| formula | symmetry | theory | result |
|---|---|---|---|
| PdPt₆Sb₂ | Immm, orthorhombic | DFT-r2SCAN | Pd 4d projected DOS at the Fermi level (states/eV per Pd atom) 0.53; Pt 5d projected DOS at the Fermi level (states/eV per Pt atom) 0.50; Sb 5s projected DOS at the Fermi level (states/eV per Sb atom) 0.11; Sb 5p projected DOS at the Fermi level (states/eV per Sb atom) 0.30 |
| C₁₀H₁₉N₂O₅P | P1̄, triclinic | r²SCAN+rVV10 | CBM effective mass 43.00 mₑ |
| SrPt6P2 | Pa-3 | DFT-r2SCAN | absorption cross section per unit volume of a small sphere in water from 400 to 700 nm 16 μm²/μm³; absorption cross section per unit volume of a small sphere in water from 700 to 1350 nm 4.9 μm²/μm³ |
| K₃Pm₂TmTe₆ | C2/m, monoclinic | r²SCAN+rVV10 | electron effective mass along a 0.42 mₑ; b-axis electron effective mass 0.42 mₑ; effective electron mass along c* 0.73 mₑ |
| TiVP | Pnma | DFT-r2SCAN | second-order elastic constant C11 353 GPa; second-order elastic constant C12 147 GPa; second-order elastic constant C13 94.7 GPa; second-order elastic constant C22 298 GPa; second-order elastic constant C23 117 GPa; second-order elastic constant C33 403 GPa |
| Li₆BrCl₅ | C2/m, monoclinic | DFT-r2SCAN | ΔE(VB1–VB2) 0.01 eV |
| CaMg₂OsH₈ | P3̄m1, trigonal | DFT-HSE06 | calculated direct gap Eg^dir 4.68 eV; calculated fundamental gap including spin–orbit effects 4.10 eV; calculated smallest same-k valence-to-conduction gap with SOC 4.54 eV |
| SrRhPt₂Ga₄ | R3̄m, rhombohedral | DFT-r2SCAN | bulk modulus 90 GPa |